Formula & Symmetry & Case & Functional & Remark & Result \\
\hline
non-crystalline In-Ga oxide of metal composition In:Ga = 1:5 & - & Ga atom (neighbours O at 1.83, 1.84 and 1.87 Å; H at 1.62 Å; nearest metal Ga at 3.08 Å; 1.62 Å from the defect) at interstitial H (charge -1; as H on metal; nearest metals Ga at 1.6 Å, In at 2.0 Å, In at 3.3 Å, Ga at 3.4 Å and Ga at 3.5 Å) & r2SCAN meta-GGA & such values missed their lab check; a learned potential made the glass; usually not the lowest form at this charge; the sign means little, as η is near 1 & ⁷¹Ga C_Q 8.8 MHz; asymmetry parameter of the nuclear quadrupole interaction 0.94 \\
N3≡Si• dangling bond near the Si$_3$N$_4$/Al$_{0.25}$Ga$_{0.75}$N polar-face interfaces & - & 5.1 Å into the amorphous Si3N4 from interface 2, the N face, (000-1), of Al0.25Ga0.75N against Si3N4, total charge 0, reaction: Si• + NH3 → Si-NH2 + H & HISS + transition-state theory with a kT/h prefactor & one path at one site in one model; the bonds that change differ from those named; an end point may not be fully relaxed; not checked against measurements & log10 of the ZPE-corrected reverse rate constant in s⁻¹ at 125 °C 7.4; log10 of the ZPE-corrected reverse rate constant in s⁻¹ at 400 °C 9.9 \\
substrate-free Hf$_{0.5}$Zr$_{0.5}$O$_2$ film 6 cation layers thick, cut parallel to the (101) plane of the tetragonal P42/nmc crystal & - & indexed on a 3.6 × 3.6 × 5.2 Å cell, Hf and Zr in alternate planes, bare, doped with 1 N for O and 1 F for O per 45 Å² cell, dopants in the outermost cation layer & r2SCAN on r2SCAN+rVV10 geometries & not checked against measurements; the doped film is only metastable & ΔE$_{sol}$ for host + HF + NH$_3$ → N-doped host + H$_2$O 1.071 eV per N; dopant-induced shift in the vacuum-level step ΔE$_{vac}$ (dopant side minus far side) -0.23 eV \\
[Hf(C$_9$H$_6$NO)(OH)(H$_2$O)$_5$]²⁺ in aqueous solution & - & dodecahedral, singlet, ligand bound by 1 phenolic O and 1 ring N; ligand, in any protonation state: 8-hydroxyquinolinate & B3LYP-D4/C-PCM with no outer waters & - & distance from the most positive H to its bonded O atom 0.972 angstrom; zero-point energy 701.8 kJ mol⁻¹; coordination number of Hf 8 \\
diamond-cubic Ge & Fd-3m & Te on Ge's site, neutral, 1e20 defects/cm³ & PBEsol (partly with r2SCAN force constants) + T-matrix and Boltzmann transport & the same calculation in r2SCAN missed its lab check; from a small supercell, whose images affect the defect strongly; the host's gap nearly or wholly closes in this functional; the force constants are rough & lattice thermal conductivity reduction at room temperature 32 %; excess thermal resistivity at room temperature 9.5 m K/kW \\
single zinc atom on the (110) face of copper & - & - & transition-state theory on PBEsol with r2SCAN+rVV10's prefactor & the same calculation in r2SCAN+rVV10 missed its lab check on barriers & surface-diffusion hop rate per path, second-lowest-barrier direction, 25 °C 0.28 s⁻¹; surface-diffusion hop rate per path, second-lowest-barrier direction, 100 °C 130 s⁻¹; surface-diffusion hop rate per path, second-lowest-barrier direction, 250 °C 140000 s⁻¹; surface-diffusion hop rate per path, second-lowest-barrier direction, 400 °C 7e+06 s⁻¹ \\
amorphous InGaZnO$_4$ surface with OH at an areal density of 6.9 nm⁻² & - & N atom (in C8H18N2W; bonded to C and W, and to Ga of the surface) of the adsorbed product of the step O-H* + O-W(NtBu)2(NMe2)* → (O)2W(NtBu)2* + HNMe2 (earlier: W(NtBu)2(NMe2)2 binds at O-H and loses NMe2 as HNMe2), coverage = 0.86/nm2 & HSE06 ΔSCF on r2SCAN+rVV10 geometries & not checked against measurements; one small patch, and a learned potential made the glass; the surface is metastable, as it has a lower form; the product may have lower forms & core-level N 1s binding-energy shift (relative to N bonded to C and W in gaseous W(NtBu)2(NMe2)2) 0.41 eV \\
the aqueous cleavage of the Si-Ge bond of SiF3-Ge(GeH3)3 (a cluster model of SiGe) by water & - & 3 further explicit waters, in pure water, associative path & ωB97M-V/C-PCM//B3LYP-D4 & this method missed its lab check; the change with temperature is unreliable; ωB97M-V's barriers for Ge and SiGe are far above those from measured etch rates & log₁₀(k$_{TST}$/s⁻¹) per bond (pure H₂O, 80 °C) -1.6; log₁₀(k$_{TST}$/s⁻¹) per bond (pure H₂O, 160 °C) -0.6 \\
non-crystalline In-Ga oxide of metal composition In:Ga = 1:2 & - & Ga atom (bonded to 4 O; 3.57 Å from the defect) at interstitial H (charge -1; as H on metal; nearest metals Ga at 1.5 Å, Ga at 2.5 Å, Ga at 3.0 Å, Ga at 3.1 Å and Ga at 3.3 Å) & r2SCAN meta-GGA & such values missed their lab check; a learned potential made the glass; usually not the lowest form at this charge & ⁷¹Ga C_Q -15.8 MHz; asymmetry parameter of the nuclear quadrupole interaction 0.17 \\
amorphous Ga$_2$O$_3$ (a-Ga$_2$O$_3$) & - & O atom (bonded to 3 Ga; 3.86 Å from the defect) at interstitial H (charge +1; as a hydroxyl; nearest metals Ga at 2.3 Å, Ga at 2.4 Å, Ga at 2.4 Å, Ga at 2.5 Å and Ga at 2.9 Å) & r2SCAN meta-GGA & not checked against measurements; a learned potential made the glass; without the cell's charged background, about 0.2 eV higher per unit of positive charge; with the core hole its sign may differ & O 1s binding energy shift without final-state effects, relative to the O average in the defect-free film 0.60 eV; change in the atom's initial-state O 1s binding energy on introducing the defect 0.24 eV \\
wurtzite GaN & No. 186 & substitutional O impurity at the N site next to a substitutional Be impurity at the Ga site, charge 0, atom: Be with 3 N at 1.73 Å, part of the defect & PBEsol ΔSCF on r2SCAN geometries & such values missed their lab check, which had only other elements & Be 1s XPS chemical shift vs. Be on the Ga site (q = -1) 0.85 eV \\
S(ads) on the Si-terminated (10$\bar{1}$2) face of TaSi$_2$ & - & S coverage 1.0 atoms/nm², lowest-energy site & BEEF-vdW on rescaled rev-vdW-DF2 geometries & the same calculation in rev-vdW-DF2 missed its lab check on pure metals & adsorption energy of S relative to H$_2$S(g) − H$_2$(g) (negative = exothermic) -2.06 eV \\
cubic C & No. 227 & substitutional Pd, charge -2, spin 1, about C3v symmetry, nucleus: C with 4 C at 1.54 to 1.57 Å, 2.91 Å from the atom with the most spin, mean of 6 alike & DD-PBE0 on HSE06 geometries & - & carbon-13 contact hyperfine coupling 6.25 MHz; dipolar ¹³C hyperfine coupling constant T (A∥ = a$_{iso}$ + 2T) 0.60 MHz; Voronoi spin population of the atom 0.012 electrons \\
the reaction MoCp(CO)2(NO)* → MoCp(CO)(NO)* + CO* on Mo(110) precovered with 4.6 NH per nm² & - & 1.75 nm² cell & optB88-vdW//rev-vdW-DF2 & the same calculation in rev-vdW-DF2 missed its lab check on clean surfaces' barriers & transition-state energy relative to the gas-phase reactant -4.75 eV; E$_{TS}$(covered) − E$_{TS}$(clean), both relative to the gas phase 0.67 eV \\
regular Si atom (as a self-trapping site) near the interface of HfO2/nitrided SiO2 on Si(001) & - & 2.9 Å into the amorphous SiO2 from interface 3, the second interface of SiO2 with HfO2, at a site bonded to 4 O, Fermi level at the VBM of Si & r2SCAN meta-GGA & one site in one model; not checked against measurements & energy to form charge state 0 from the neutral as-built site 0.00 eV \\
α-quartz SiO$_2$ & - & substitutional Zr impurity at the Si site next to a substitutional Ge impurity at the Si site, spin-polarized, total moment 0 μB at charge state 0 and 1 μB at charge state -1 & r2SCAN meta-GGA & the same atoms are lower as another defect; the pair isn't bound at some charges; from an extrapolated curve; such values missed their lab check & reorganisation energy λ for q = -1, starting at the q = 0 equilibrium geometry 2.75 eV \\